According to DFT (r2SCAN), AgAlS2O8 in C2/m has a formation energy of -1.76 eV per atom.
According to DFT-PBEsol, SrSc2HfO6 in R-3 has a volume of 13.9 Å³ per atom.
According to HSE06+D3, CIN in R3m has a calculated band gap of 5.76 eV.
At the DFT-PBEsol level, FeCo2Ga4 in I4/mmm (remark: doubtful) shows a lattice constant c of 5.693 Å.
According to DFT (LDA), VWGe4 in C2/m (-1.6% biaxial strain in the (100) plane) has a density of states within about 0.2 eV of the Fermi level of 0.377 states/eV per atom.
At the r2SCAN+D3(BJ) level, W5Se2 in I4/mmm shows a lowest optical phonon at the zone centre (negative if imaginary) of 53.04 cm⁻¹.
According to B1WC, Cu2TlAlSe4 in Ama2 (remark: doubtful: it includes the strain energy of another functional's geometry) has an energy relative to the I-42m order of 36.39 meV/atom.
At the DFT (r2SCAN) level, Cu2CdGeTe4 in I-4 (-4.5% biaxial strain in the (001) plane, other dimensions held) shows an energy relative to the unstrained cell of 46.32 meV/atom and a mean in-plane stress, positive in tension of -6.259 GPa.